First-principles data

* (111) face of bare nickel, ordered monolayer of the alkyne C12H5F17 (R-C≡CH → RCC* + ½ H2, R = 1H,1H,2H,2H-perfluorodecyl), areal density 2.4 nm⁻², 1-molecule supercell: optB88-vdW on rev-vdW-DF2 geometries (remark: not checked against measurements; uncertain by about 0.2 μB) change in slab spin moment due to the molecular overlayer (ferromagnetic state) -1.4 μB per molecule